compound & space group & functional & remark & ΔH$_f$ [eV/atom] & expt. \\
\hline
Mg$_3$Mn$_3$Se$_2$Te$_4$ & P3m1 & r2SCAN & doubtful: it includes the strain energy of another functional's geometry & -0.92 & - \\
CdGeK$_2$Se$_4$ & I-4 & HSE06 & - & -0.89 & - \\
AsB$_2$In$_2$Sb$_3$ & P3m1 & rev-vdW-DF2 & - & 0.37 & - \\
Cu$_4$FeNi$_4$ & I4/mmm & PBEsol & - & 0.04 & - \\
Hf$_2$Se$_7$TeZr$_2$ & Cm & optB88-vdW & doubtful: it includes the strain energy of another functional's geometry & -1.38 & - \\
CdU & P4/mmm & PET-OMat-S (machine-learned potential) & - & 0.25 & - \\
GeMnZr & I4/mmm & PBEsol & - & -0.62 & - \\
HfSSe$_2$TeZr & Pm & rev-vdW-DF2 & - & -1.32 & - \\
Sc4Rh3Cu & P4/mmm & LDA & - & -0.83 & - \\
HfZr7C4O & R3m & r2SCAN & - & -1.19 & - \\
Ti2Co & Fd-3m & LDA & doubtful: it includes the strain energy of another functional's geometry & -0.33 & - \\
Cd$_3$N$_2$ & R-3c & PBEsol & - & 0.50 & Cd3N2 (anti-Tl2O3 type, Ia-3): formation enthalpy 162 kJ/mol \\
Ca$_2$HfO$_6$Ti & I4/m & r2SCAN & - & -3.57 & - \\
Ni$_3$Si$_4$Ti$_2$ & P-3m1 & SCAN & doubtful: it includes the strain energy of another functional's geometry & -0.42 & - \\
AlMo$_5$ & Cmmm & SevenNet-l3i5 (machine-learned potential) & - & -0.07 & - \\
W3MoO12 & I4mm & PBEsol & - & -2.15 & - \\